Calculated properties

K2ClBr in R-3m, +1% biaxial strain in the (0001) plane | DFT (PBEsol) | directionally averaged hole effective mass (harmonic mean) 1.657 m₀ | strain-induced change in total energy 0.386 meV per atom | half-trace of the in-plane stress tensor (compression negative) 0.229 GPa
AgZn<sub>2</sub>GaS<sub>4</sub> in Pmn2<sub>1</sub>, on the lattice of AgCd2GaS4 | r2SCAN meta-GGA | directionally averaged hole effective mass (harmonic mean) 0.532 m₀
Sc<sub>2</sub>Al<sub>2</sub>BN<sub>5</sub> in R3m | vdW-DF-cx | directionally averaged hole effective mass (harmonic mean) 5.573 m₀
TiWO5 in Pmc21 | DFT (PBE) (remark: doubtful) | directionally averaged hole effective mass (harmonic mean) 1.747 m₀
SnGeSSe, sheet | GLLB-SC | directionally averaged hole effective mass (harmonic mean) 0.182 m₀
CdHg<sub>5</sub>Te<sub>6</sub> in P1 | r2SCAN meta-GGA | directionally averaged hole effective mass (harmonic mean) 0.583 m₀
LiLu<sub>4</sub>InS<sub>8</sub> in F-43m | LAK | directionally averaged hole effective mass (harmonic mean) 0.621 m₀
GeSnI4, sheet, +1.5% biaxial strain in its plane | PBE+D3(BJ) (remark: doubtful) | directionally averaged hole effective mass (harmonic mean) 0.930 m₀
Ga3AlO6 in Cm, +4.5% shear strain between [100] and [010] | rSCAN | directionally averaged hole effective mass (harmonic mean) 3.382 m₀
In<sub>3</sub>AlB<sub>2</sub>N<sub>6</sub> in P31m | DFT-LDA | directionally averaged hole effective mass (harmonic mean) 0.435 m₀
In3GaSe3S in P3m1, +1% biaxial strain in the (0001) plane, other dimensions held | PBE+D3(BJ) | directionally averaged hole effective mass (harmonic mean) 0.118 m₀ | strain-induced change in total energy 1.492 meV per atom | half-trace of the in-plane stress tensor (compression negative) 0.877 GPa
Na<sub>2</sub>MgSe<sub>2</sub> in Ibam, +2.4% uniaxial strain along [001] | LAK (remark: doubtful) | directionally averaged hole effective mass (harmonic mean) 0.724 m₀
Sr<sub>2</sub>ScTaO<sub>6</sub> in C2/m | SCAN (remark: doubtful) | directionally averaged hole effective mass (harmonic mean) 2.198 m₀
Ge<sub>2</sub>Ga<sub>2</sub>O<sub>5</sub> in P-3m1 | DFT (PBE) | directionally averaged hole effective mass (harmonic mean) 1.093 m₀
Sb4Se3Te3, sheet | DFT (PBEsol) | directionally averaged hole effective mass (harmonic mean) 0.439 m₀
vanadium(V) oxide (V<sub>2</sub>O<sub>5</sub>) in Cm, on the lattice of Ta2O5 | DFT (PBE) (remark: doubtful) | directionally averaged hole effective mass (harmonic mean) 1.636 m₀
W<sub>2</sub>Mo<sub>2</sub>S<sub>7</sub>Se in Cm, -1.2% biaxial strain in the (100) plane | GFN1-xTB (tight binding) | directionally averaged hole effective mass (harmonic mean) 1.012 m₀
YAlZrO5 in Amm2, at 6 GPa | DFT-LDA | directionally averaged hole effective mass (harmonic mean) 1.891 m₀
Ti<sub>4</sub>Pt<sub>3</sub>NiGe<sub>4</sub> in R3m | DFT (PBEsol) | directionally averaged hole effective mass (harmonic mean) 0.799 m₀
Sr2HfZrO6 in P4/mmm | DFT (PBEsol) (remark: doubtful) | directionally averaged hole effective mass (harmonic mean) 1.223 m₀
titanium orthosilicate (TiSiO<sub>4</sub>) in Cmmm, on the lattice of SnSiO4 | WC | directionally averaged hole effective mass (harmonic mean) 1.706 m₀
Ca<sub>2</sub>BiNbO<sub>6</sub> in Pmm2 | DFT-LDA (remark: doubtful) | directionally averaged hole effective mass (harmonic mean) 1.145 m₀
In6Se5S, sheet, +2% biaxial strain in its plane | r2SCAN meta-GGA (remark: doubtful) | directionally averaged hole effective mass (harmonic mean) 7.053 m₀
lithium strontium orthosilicate (Li<sub>2</sub>SrSiO<sub>4</sub>) in P3<sub>1</sub>21, +3.38% shear strain between [11-20] and [1-100] | DFT (PBEsol) (remark: doubtful) | directionally averaged hole effective mass (harmonic mean) 3.167 m₀